Computed values

Q: What does optB88-vdW//rev-vdW-DF2 give for the reaction Ru(dmbd)(CO)3* → Ru(dmbd)(CO)2* + CO* on Ru(10-15) precovered with 5.9 O per nm² (1.69 nm² cell, dmbd: 2,3-dimethylbutadiene) (remark: the same calculation in rev-vdW-DF2 missed its lab check on clean surfaces' barriers; the search may have missed a lower arrangement of the layer; the clean surface was searched harder than the layer; it binds differently on the clean surface)?
A: The ΔE_a,app (covered − clean), with gas-phase reference states is 1.57 eV.

Task: estimate the rev-vdW-DF2 result for the elementary step Rh(acac)3* → Rh(acac)2* + acac* on Rh(211) with 5.6 NH nm⁻² preadsorbed (1.78 nm² cell, acac: acetylacetonate) (remark: this method missed its lab check on clean surfaces' barriers; DFT didn't follow the whole path; it binds differently on the clean surface; the clean surface's value is doubtful).
Answer: ΔE_a,app (covered − clean), with gas-phase reference states 1.80 eV